Computed values

r²SCAN predicts that the (010) surface of InAl3P4 (Pmc21) has a surface energy of 1.09 J/m2.